First-principles data

## rutile GeO2, Al–Al defect pair (AlGe–AlGe), charge -1, spin 1/2, about Cs symmetry, nucleus: O with 3 Ge at 1.89 to 1.90 Å, 2.66 Å from the atom with the most spin, mean of 2 alike
PBEsol on HSE06 geometries results
isotropic hyperfine interaction with the oxygen-17 nucleus: -0.99 MHz
¹⁷O dipolar hyperfine coupling T (A∥ = a_iso + 2T): -4.70 MHz
¹⁷O C_Q: 7.23 MHz
site spin magnetisation (Voronoi-cell integration): 0.027 electrons

## a-SiO2 on a-InGaZnO4 (model 2), Si atom (bonded to 1 H at 1.48 Å and 3 O at 1.62 to 1.64 Å; bonded to the added H; 0.8 Å into the amorphous SiO2 from the interface) at an O vacancy with added H (charge +1; 0.1 Å into the amorphous SiO2 from the interface) in a stack
HSE06 results
remark: one small model of the interface; includes a wider rearrangement of the stack
silicon partial atomic charge (IAO scheme, ground state): 1.56 e

## neutral Si–O bond hydrolysis in Si(OSiH3)F2–OSiH3 (SiO2 cluster model) in water, in neat water with 6 additional explicit waters, associative route
ωB97M-V/SMD//B3LYP-D4 results
remark: this method missed its lab check
ΔG of the reactant complex vs. separated reactants (25 °C): 25.4 kJ/mol
ΔG_TS1 relative to the sum of the isolated reactants (Si–O bond making, T = 25 °C): 37.9 kJ/mol
G(first intermediate, adduct) − G(separated reactants) at 25 °C: 24.3 kJ/mol
Gibbs free energy change from the separated reactants to the second intermediate, an adduct, at 25 °C: 22.4 kJ/mol
free energy of the third transition state (Si-O bond breaking with hydrogen transfer) with respect to the isolated reactants at 25 °C: 43.3 kJ/mol
Gibbs free energy change from the separated reactants to the product complex at 25 °C: 29.7 kJ/mol

## InAlP2 (space group P-4m2, #115), substitutional Gd on the Al site (GdAl)
HSE06 results
only stable charge state: 0.00 e

## (101) surface of α-cristobalite SiO2 with 4.9 Q³ silanols per nm², reaction O-AlMe2* + MeNH2 → O-AlMe(NHMe)* + CH4 (co-reactant's ligand exchange; following O-H* + AlMe3 → O-AlMe2* + CH4; the grafted Al is bonded to one O and one OH of the surface), 1.63 nm² supercell
transition-state theory on r2SCAN+rVV10 results
remark: this method missed its lab check on barriers
base-10 log of the elementary-step rate constant, in s⁻¹, from the adsorbed initial state at 100 °C: 1.7
base-10 log of the elementary-step rate constant, in s⁻¹, from the adsorbed initial state at 200 °C: 3.8
base-10 log of the elementary-step rate constant, in s⁻¹, from the adsorbed initial state at 300 °C: 5.2
base-10 log of the elementary-step rate constant, in s⁻¹, from the adsorbed initial state at 400 °C: 6.2

## substitutional La on the Ni site in amorphous Ni50Ta50, mean of the per-site values
RPBE on r2SCAN geometries results
remark: not checked against measurements; a learned potential made the glass; only 2 sites gave a value
substitution energy with bulk La and bulk Ni as reference states: 3.24 eV

## Al(CH3)2Cl on Al/Sc-terminated Al3Sc(111) with preadsorbed acac (2.5 nm⁻²), 2.03 nm² cell, acac: acetylacetonate
rev-vdW-DF2 results
remark: this method missed its lab check on clean surfaces; an adsorbed state may be short-lived; the clean surface's cell may differ in width; it binds differently on the clean surface
adsorption energy penalty vs. the clean surface (positive = weaker binding): 0.09 eV

## hydroxylated (-111) surface of monoclinic HfO2 (2.3 terminal OH/nm², 2.3 bridging OH/nm², 2.3 H2O/nm²), N atom (in C8H25N4Sn; bonded to 2 C and Sn; one of 2 alike) of reacted Sn(NMe2)4 (turned into C8H25N4Sn (with H from the slab, on Hf and O)), coverage 0.76 × 10¹⁴ cm⁻²
r2SCAN+rVV10 results
remark: other products may be lower
smallest bond length d(N–C): 1.44 Å
maximum N–C bond length: 1.45 Å
N–Sn bond length: 2.07 Å
vertical distance above the highest heavy atom of the adsorbate-free surface: 2.9 Å

## the aqueous cleavage of the Si-N bond of Si(NHSiH3)2(NH2)-NH2 (a cluster model of silicon nitride) by F⁻ with NH4⁺, 3 further explicit waters, etchant at 1 mol/L, its parts already together, associative path
ωB97M-V/SMD//B3LYP-D4 results
remark: this method missed its lab check
ΔG of the reactant complex vs. separated reactants (25 °C): 20.3 kJ/mol
ΔG_TS1 relative to the sum of the isolated reactants (Si–F bond making, T = 25 °C): 42.2 kJ/mol
G(first intermediate, adduct) − G(separated reactants) at 25 °C: -13.5 kJ/mol
Gibbs free energy change from the separated reactants to the second intermediate, an adduct, at 25 °C: -15.2 kJ/mol
Gibbs free energy of TS2 (Si–N bond cleavage) relative to the separated reactants at 25 °C: 6.9 kJ/mol
Gibbs free energy change from the separated reactants to the product complex at 25 °C: -58.1 kJ/mol

## otherwise uncovered (2×1) Si(001) with SB steps in the rebonded configuration, reaction PH2* → PH* + H* (decomposition of an adsorbed fragment; the group's H moves to a surface Si atom that is three or more bonds from its site, and its P atom bonds to a surface Si atom that is bonded to its site) at two neighbouring rebonded atoms at a step's foot (Si-PH2 and Si-H), 4.73 nm² surface cell
RPBE//r2SCAN+rVV10 results
remark: not checked against measurements; a bare dimer is flat rather than buckled in some state; the steps were kept buckled, though a level form with spins is lower in some methods
ΔE_rxn: -0.20 eV

## a bilayer of MoSiGeN4 (N-Si-N-Mo-N-Ge-N from the bottom) sliding from AbBcBbA BaAcAaB to AbBcBbA CbBaBbC stacking, sites lettered from the bottom, anions in capitals
LDA results
remark: not checked against measurements
peak interlayer shear stress (out of AbBcBbA BaAcAaB stacking): 1238 MPa

## zinc blende ZnS, substitutional Sn on the Zn site (SnZn)
HSE06 results
emission bandwidth at 300 K for electron capture by a center of charge +2: 0.48 eV

## Al(CH3)2 adsorbed on Al-terminated γ-TiAl(110) precovered with 4.4 N(CH3)2 per nm², 1.37 nm² cell
r2SCAN+rVV10//rev-vdW-DF2 results
remark: the same calculation in rev-vdW-DF2 missed its lab check on clean surfaces; the layer rearranges into a higher form than its reference, and a lower one may exist; the slab's lower magnetic state isn't used
formation energy relative to Al(s), CH4(g) and H2(g): 0.75 eV

## reaction SiH3N(CH3)2* → N(CH3)2* + SiH3* on Si-terminated NbSi2(10-12) precovered with 3.9 N(CH3)2 per nm², surface cell area 1.53 nm²
harmonic transition-state theory on r2SCAN+rVV10//rev-vdW-DF2 results
remark: the same calculation in rev-vdW-DF2 missed its lab check on clean surfaces' barriers; an adsorbed state may be short-lived; the layer rearranges into a higher form than its reference, and a lower one may exist; the barrier may be far too high, as the top wasn't joined to the reactant; a lower path, on which other bonds change too, may exist; no saddle, as the path falls straight to the products; may be too fast, as any rise to the separated fragments isn't counted
base-10 logarithm of the forward reaction rate constant in s⁻¹ at 200 °C: 0.4
base-10 logarithm of the forward reaction rate constant in s⁻¹ at 300 °C: 1.9
base-10 logarithm of the forward reaction rate constant in s⁻¹ at 400 °C: 3.0

## F-precovered Mo(110) (10.7 F per nm²) with adsorbed C2H5, surface cell area 1.12 nm²
r2SCAN+rVV10//rev-vdW-DF2 results
remark: the same calculation in rev-vdW-DF2 missed its lab check on clean surfaces; the layer rearranges into a higher form than its reference, and a lower one may exist; the layer has a lower arrangement that the search missed
E_form using CH4 gas and H2 gas as references: 0.84 eV
adsorption energy penalty vs. the clean surface (positive = weaker binding): 0.46 eV

## CH3CH2I(ads) → CH2CH2I(ads) + H(ads) on Ru(0001) with 0.6 nm⁻² of preadsorbed para-cymene, 1.59 nm² cell, cymene: p-cymene
r2SCAN+rVV10//rev-vdW-DF2 results
remark: the same calculation in rev-vdW-DF2 missed its lab check on clean surfaces' barriers; the saddle is mainly another motion than the bond's breaking; a reactant or product has no intact minimum; further bonds break past the saddle
energy barrier for the surface reaction from the adsorbed initial state: 0.23 eV

## zinc blende SiGe, H–Ga defect pair (H_i–Ga_Si), an ordered alloy, charge -1, spin 1/2, about Cs symmetry, nucleus: Ge with 4 Si at 2.39 to 2.40 Å, 5.81 Å from the atom with the most spin
HSE06 results
remark: this charge is never the stable one; probably depends on the cell's size
site spin magnetisation (Voronoi-cell integration): 0.010 electrons
s-projected spin magnetization within the atom's PAW sphere: 0.005 electrons
N_p↑ − N_p↓ in the atom's PAW sphere: 0.002 electrons

## N at the Σ9 (114)[1-10] symmetric tilt boundary in face-centred cubic Cu, interstitially segregated, 3.69 solute atoms per square nanometre
PBEsol + Landauer transport results
remark: the same calculation in r2SCAN missed its lab check on pure metals' clean boundaries; a lower structure may exist; may not be converged
increase in resistance-area product over the clean boundary: 0.31 fΩ m²
areal resistance: 0.428 fΩ m²
average electron reflection coefficient: 32.7 %
Landauer conductance divided by cross-sectional area: 0.7643 ×10¹⁵ S/m²

## Al(CH3)Br* → Al(CH3)* + Br* over the clean Al-terminated D023-ZrAl3(110) surface
r2SCAN+rVV10//rev-vdW-DF2 results
remark: the same calculation in rev-vdW-DF2 missed its lab check
energy barrier for the surface reaction from the adsorbed initial state: 0.08 eV

## MoN (space group Pnma, #62), substitutional Sc on the Mo site (ScMo)
r2SCAN results
net Bader charge of scandium: 1.74 e
local magnetic moment on Sc: 0 μB
relaxation volume: 1.5 Å3
closest Sc-N contact: 2.17 Å
closest Sc-Mo contact: 2.79 Å

## monoclinic ZrO2(-111) hydroxylated to 4.5 bridged OH groups/nm², C atom (bonded to H, 2 C and Hf; C-C 1.46 Å, C-Hf 2.42 Å) of intact adsorbed HfCp2Cl2, coverage 0.75 × 10¹⁴ cm⁻²
r2SCAN ΔSCF on r2SCAN+rVV10 geometries results
remark: its lab check passed, but had no case like this; partly dissociated, with a bond stretched by over 18%; at best metastable, as a reacted form is lower; a bond of the surface opens
C 1s binding energy (referenced to the vacuum level of the adsorbate-free surface, calibrated to one measured line): 288.12 eV

## Ge dangling bond backed by two Ge and one O, with the dangling-bond Ge swapped for P, near the GeO2 interface on Ge(001), located in Ge, interface 1 at a distance of 0.8 Å
HSE06 results
remark: one site in one model
net spin magnetic moment in charge state +1: 1 μB
P–O bond length, the shortest bond of the P atom, in charge state +1: 1.559 Å
IAO-based partial atomic charge on P at total charge +1: 0.72 e
largest Hirshfeld atomic magnetic moment, on P, in charge state +1: 0.47 μB

## Cl interstitial in amorphous In-Ga-Zn-O (In:Ga:Zn = 2:1:2), at a site where it rests at charge -1 as a chloride ion, with Cl bonded to Zn at 2.57 Å, Ga at 2.60 Å, Zn at 2.63 Å, In at 2.66 Å, In at 2.98 Å, Fermi level at the conduction band minimum, against ½Cl2
HSE06 (relaxed in HSE06) results
remark: a learned potential made the glass; not checked against measurements; one site in one model
ΔE_f (charge -1): -0.43 eV

## splitting of CCHCH2CCCHCHC* into CCH2CHC* and CCHCHC* on the (211) face of rhodium with preadsorbed oxygen at 5.6 × 10¹⁴ cm⁻², surface cell area 1.07 nm²
harmonic transition-state theory on r2SCAN+rVV10//rev-vdW-DF2 results
remark: the same calculation in rev-vdW-DF2 missed its lab check on clean surfaces' barriers; the surface itself rearranges; the layer rearranges into a higher form than its reference, and a lower one may exist; the barrier may be too high, as the path starts above the reactants' lowest state; the saddle has no imaginary mode on a rigid slab; the search may have missed a lower arrangement of the layer; the slab's lower magnetic state isn't used
base-10 logarithm of the forward reaction rate constant in s⁻¹ at 200 °C: -3.1
base-10 logarithm of the forward reaction rate constant in s⁻¹ at 300 °C: -0.2
base-10 logarithm of the forward reaction rate constant in s⁻¹ at 400 °C: 1.8

## non-crystalline In-Ga oxide of metal composition In:Ga = 1:5, O atom (bonded to 4 Ga; 3.22 Å from the defect) at interstitial H (charge -1; as a hydroxyl; nearest metals Ga at 2.6 Å, In at 2.7 Å, Ga at 2.8 Å, Ga at 3.1 Å and Ga at 3.2 Å)
HSE06 on r2SCAN geometries results
remark: such values missed their lab check; a learned potential made the glass; metals trap two of the electrons, and in HSE06 such forms are almost never as stable as charge +1; includes a lasting rearrangement of the glass
C_Q (e²qQ/h) of ¹⁷O: 3.41 MHz

## an N vacancy near the interface of SiO2 on GaN(1-100), 0.5 Å into the GaN from interface 1, at a site bonded to 3 Ga + 1 Si
HSE06 results
remark: one site in one model; one charge is only metastable; this method missed its lab check
vertical charge transition level above the GaN VBM (charge -2 → -1): 3.41 eV
reorganization energy in the final charge state, q = -2 → -1: 0.72 eV
mass-weighted structural difference between the equilibrium geometries in charge states -1 and -2: 2.9 amu^½ Å

## ScAl (space group Pm-3m), antisite disorder, long-range order parameter 0.75, where 1 is ordered and 0 random, begun with parallel moments
r2SCAN on PBEsol geometries results
remark: this functional tends to overestimate metals' moments; relaxed without spin
mean absolute value of the on-site magnetic moments m_i: 0.03 μB
maximum absolute atomic magnetic moment: 0.40 μB

## amorphous mixed oxide of indium, gallium and zinc in the atomic proportions 1:4:1, O atom (neighbours Ga at 1.87 Å (which has 4 O), In at 2.11 Å (5 O), In at 2.22 Å (5 O); 2.62 Å from the defect) at an O vacancy holding one H (charge +1; as H on metal; the missing O was bonded to 1 In and 2 Ga; nearest metals Ga at 1.8 Å, Ga at 1.9 Å, In at 2.4 Å, Ga at 3.2 Å and Ga at 3.5 Å)
HSE06 ΔSCF on r2SCAN geometries results
remark: not checked against measurements; a learned potential made the glass; without the cell's charged background, about 0.2 eV higher per unit of positive charge
O 1s chemical shift in binding energy, referenced to the average of all O sites in the defect-free film: 0.24 eV

## solution-phase (aqueous) cleavage of Ge-O in GeH3-OH by the OH⁻ ion, 1 M etchant, 3 more waters treated explicitly, associative channel
ωB97M-V/SMD//B3LYP-D4 results
remark: this method missed its lab check; the change with temperature is unreliable
Gibbs free energy barrier at 80 °C (largest rise from the reactants or any preceding minimum): 48.0 kJ/mol
per-bond log10 TST rate (rate in s⁻¹) for 1 M etchant at T = 80 °C: 5.8

## Ti2AlN (space group P63/mmc, #194), vacancy-assisted Ir migration, on the Al sublattice, in a pair with one Al vacancy
PBEsol on r2SCAN geometries results
remark: not checked against measurements; activation energies built on it missed their lab check
in-plane migration barrier, (001) plane: 0.91 eV
highest saddle-point energy for solute jumps, relative to the most stable solute–vacancy pair: 0.91 eV

## gaseous As(tBu), name: (tert-butyl)arsenic
binary-encounter-Bethe (BEB) theory on G0W0 levels//ωB97X-D3(BJ) results
remark: not checked against measurements
peak position of the electron-impact ionization cross section: 66 eV

## amorphous mixed oxide of indium, gallium and zinc in the atomic proportions 2:3:1, O atom (bonded to 1 In and 2 Ga; to 2 In and 2 Ga without the defect; 2.29 Å from the defect) at an O vacancy holding one H (charge +1; as H on metal; the missing O was bonded to 2 In and 2 Ga; nearest metals Ga at 1.9 Å, Ga at 2.4 Å, In at 2.4 Å, In at 2.8 Å and In at 3.4 Å)
HSE06 on r2SCAN geometries results
remark: such values missed their lab check; a learned potential made the glass
C_Q (e²qQ/h) of ¹⁷O: 5.87 MHz